First-principles data

- Bi$_4$MnS$_7$ (space group #12), (001) facet, S-terminated, with Bi beneath, from the bulk band edges: r2SCAN meta-GGA IP 4.89 eV
- Hf$_5$S$_8$ (space group #166), (0001) facet, Hf-terminated, with 4 S beneath: r2SCAN meta-GGA workfunction 2.81 eV
- C13H13AgN4O3S (space group P-1), (-111) surface, H (out of C2H) termination above O (out of OH), half a layer of C2H2, H (out of OH), 2 C (out of C2H) and H, from the bulk band edges: r2SCAN+rVV10 EA 3.48 eV
- Pb4O(BO3)(PO4) (space group P21/c), N on O's site, site 4e at 0.21 0.72 0.16, in the growth that favours it most: r2SCAN with HSE06 band edges (remark: further charges may be stable) E$_f$(q = +3, E$_F$ = E$_{VBM}$) 0.38 eV, E$_f$(q = +2, E$_F$ = E$_{VBM}$) 1.69 eV, E$_f$(q = +1, E$_F$ = E$_{VBM}$) 2.10 eV, E$_f$(q = 0, E$_F$ = E$_{VBM}$) 3.13 eV, E$_f$(q = -1, E$_F$ = E$_{VBM}$) 4.37 eV
- BaCuSeF (space group #129), F-site vacancy: DD-RSH-CAM E(0/+) - E$_{VBM}$ 2.27 eV, E$_{CBM}$ - E(0/+) 1.15 eV
- C$_3$H$_6$N$_7$NaO$_2$ (space group #15), (11$\bar{2}$) facet, terminated by half a layer of Na$_2$H$_6$, with CH$_2$NO$_2$ beneath: r2SCAN+rVV10 outward relaxation of surface Na atoms relative to the slab center -0.90 Å
- HP-LaPdSn, (11$\bar{2}$1) facet, terminated by 2 Pd, with 2 La beneath: r2SCAN meta-GGA workfunction 3.16 eV
- CaLa$_2$Ag$_3$ (space group #123), (103) facet, CaLa$_2$Ag$_3$-terminated, with CaLa$_2$Ag$_3$ beneath: r2SCAN meta-GGA surface energy γ 0.78 J/m²
- Cu$_2$InAlSe$_4$ (space group #121), Co on the Cu site: r2SCAN with HSE06 band edges (remark: further charges may be stable) N$_{unpaired}$ (q = +1) 3, N$_{unpaired}$ (q = 0) 2
- BaGa2O(BO3)2 (space group R32), (01-12) surface, ending in O (out of OB) over B (out of OB) and O: r2SCAN meta-GGA computed E$_g$(surface) 3.56 eV
- Ba$_2$Cu$_2$FeF$_{12}$ (space group #2): r2SCAN meta-GGA net spin moment 0.00 Bohr magnetons per atom
- Sr$_3$P$_{14}$ (space group #14), C on the P site, 4e site at (0.25, 0.0, 0.68), most favorable growth conditions for the defect: r2SCAN with HSE06 band edges E$_f$(q = +1, E$_F$ = E$_{VBM}$) 1.88 eV, E$_f$(q = 0, E$_F$ = E$_{VBM}$) 2.55 eV, E$_f$(q = -1, E$_F$ = E$_{VBM}$) 3.37 eV